At the r2SCAN+rVV10 level, Ba3Nb2O8(01-15) with an Ag(100) overlayer, fit 4 (remark: this method failed a lab check: work of separation) shows an ideal work of separation (W_sep) of 0.731 J m-2. At the r2SCAN+rVV10 level, Fm-3m Pt(111) on Fm-3m Co(111), fit 3 shows an ideal work of separation (W_sep) of 4.67 J m-2, a shortest nearest-neighbour distance across the interface of 2.41 Å and a work function difference (film minus the substrate) of 0.639 eV. At the r2SCAN+rVV10 level, Ca3AsN(110) with a BaPdS2(010) overlayer shows an ideal work of separation (W_sep) of 0.923 J m-2, a shortest nearest-neighbour distance across the interface of 2.71 Å and an interface dipole of 0.456 eV. At the r2SCAN+rVV10 level, AlAs(110) with a Ca3VN3(001) overlayer shows an ideal work of separation (W_sep) of 1.50 J m-2, a shortest nearest-neighbour distance across the interface of 1.90 Å and an interface dipole of -1.58 eV. At the r2SCAN+rVV10 level, Ru(0001) on Ti-ended Ti2SC(0001) (211 MAX structure) shows a separation work of 5.29 J m-2, a metal–substrate work of adhesion Wa (not exceeding 2σ_metal) of 5.29 J m-2, a contact angle of 50.8 ° and an interface spacing of 2.28 Å. According to r2SCAN+rVV10, K2Se(111) with a TaTe2(20-1) overlayer (remark: this method failed a lab check: work of separation) has an ideal work of separation (W_sep) of 0.283 J m-2. According to r2SCAN+rVV10, Ti2O(01-11) with a CoSi(111) overlayer has an ideal work of separation (W_sep) of 3.95 J m-2, a shortest nearest-neighbour distance across the interface of 2.02 Å and a work function difference (film minus the substrate) of 1.39 eV. At the r2SCAN+rVV10 level, NaCl(100) with a Ba2Bi2O5(100) overlayer shows an ideal work of separation (W_sep) of 0.299 J m-2, a shortest nearest-neighbour distance across the interface of 2.33 Å and an interface dipole of 0.0223 eV.